Simulation summary

formula  symmetry  case  functional  remark  result
hexagonal BaY2Zr  P-6m2  -0.5% strain applied along the [1-100] axis  GGA-PBEsol  -  average strain perpendicular to the loading direction 0.144 %
WMoSe2Te2  P-6m2  -  DFT-LDA  doubtful: it includes the strain energy of another functional's geometry  ΔEf -0.34 eV/atom
monoclinic Ag3Cl5Na2  C2/m  -2% biaxial strain parallel to (100)  GGA-PBEsol  -  calculated Eg 1.55 eV
rhombohedral O6SrV3  R3m  -  PBE+U  -  net spin moment 0.50 μ_B/atom
rhombohedral Ag7CuO4  R-3m  +1% biaxial strain parallel to (10-10)  CHGNet 0.3.0 (machine-learned potential)  -  strain energy per atom 0.175 meV/atom; mean in-plane stress σ∥ (positive = tensile) 0.221 GPa
InCuO2  R-3m  on the lattice of LaCuO2  GGA-PBE  -  mean Fermi velocity ⟨vF⟩ 1.688 10⁵ m/s
tetragonal CaCoPdSb2  I-4m2  same cell size and shape as CaPdCoAs2  optB88-vdW  -  net spin moment 0.00 μ_B/atom
orthorhombic KOSV  Pmm2  -  SevenNet-0 (machine-learned potential)  doubtful: it relaxed to a cell whose proportions differ from the given one's by over 8%  lowest optical phonon frequency at Γ (imaginary shown as negative) 96.85 cm-1